Computed values

We ran r²SCAN on HSE06 geometries on a nearest-neighbor F_i–F_O pair in monoclinic ZrO2 (space group #14) (charge -1, spin 1/2, on the O site with 3 Zr at a mean 2.09 Å, about C1 symmetry, nucleus: F with 3 Zr at 2.24 to 2.52 Å, 1 F at 2.27 Å and 4 O at 2.36 to 2.54 Å, part of the defect, 2.52 Å from the atom with the most spin) (remark: in a test radical the isotropic part was over 25% off the all-electron value) and found that its Fermi contact hyperfine constant for ¹⁹F is 57.6 MHz and its ¹⁹F axial hyperfine parameter (A∥ − a_iso)/2 is 8.02 MHz.

When a nearest-neighbor F_O–F_O pair in HfSiO4 (space group #141) (charge +1, spin 1/2, about C2 symmetry, nucleus: F with 1 Si at 1.79 Å and 2 Hf at 2.22 to 2.35 Å, part of the defect, 1.79 Å from the atom with the most spin, mean of 2 alike) is calculated with HSE06 (remark: this charge is never the stable one; in a test radical the isotropic part was over 25% off the all-electron value), the Fermi contact hyperfine constant for ¹⁹F is 928 MHz and the ¹⁹F axial hyperfine parameter (A∥ − a_iso)/2 is 150 MHz.